Simulation summary

- baddeleyite-type HfO<sub>2</sub>, La<sub>Hf</sub>-C<sub>O</sub>, lowest-energy configuration for each charge state: DFT-r2SCAN (remark: not checked against measurements) relaxation volume (charge -1, Fermi level at the valence band top) 17.7 Å³, relaxation volume (charge -1, Fermi level at the conduction band bottom) 16.8 Å³, slope of the formation energy with tensile biaxial strain in the (001) plane (charge -1, Fermi level at the valence band top) -295 meV/%, slope of the formation energy with tensile strain under uniaxial stress along [100] (charge -1, Fermi level at the valence band top) -76 meV/%
- diamond cubic Si, Zn<sub>Si</sub>-Pt<sub>Si</sub>, lowest-energy configuration for each charge state: DD-r²SCAN relaxation volume (charge -1, Fermi level at the valence band top) 0.0 Å³, relaxation volume (charge -1, Fermi level at the conduction band bottom) 2.7 Å³, slope of the formation energy with tensile biaxial strain in the (001) plane (charge -1, Fermi level at the valence band top, minimum over orientations) -36 meV/%, slope of the formation energy with tensile biaxial strain in the (001) plane (charge -1, Fermi level at the valence band top, maximum over orientations) 18 meV/%, slope of the formation energy with tensile strain under uniaxial stress along [110] (charge -1, Fermi level at the valence band top, minimum over orientations) -74 meV/%, slope of the formation energy with tensile strain under uniaxial stress along [110] (charge -1, Fermi level at the valence band top, maximum over orientations) 40 meV/%
- wurtzite GaN, In<sub>Ga</sub>-B<sub>Ga</sub>, lowest-energy configuration for each charge state: DFT-HSE06 (remark: not checked against measurements) relaxation volume (charge 0) -6.4 Å³, slope of the formation energy with tensile biaxial strain in the (001) plane (charge 0) 115 meV/%, slope of the formation energy with tensile strain under uniaxial stress along [100] (charge 0, minimum over orientations) 29 meV/%, slope of the formation energy with tensile strain under uniaxial stress along [100] (charge 0, maximum over orientations) 45 meV/%
- corundum (Al<sub>2</sub>O<sub>3</sub>), Y<sub>Al</sub>-Ca<sub>Al</sub>, lowest-energy configuration for each charge state: DFT-r2SCAN (remark: not checked against measurements) relaxation volume (charge 0) 24.1 Å³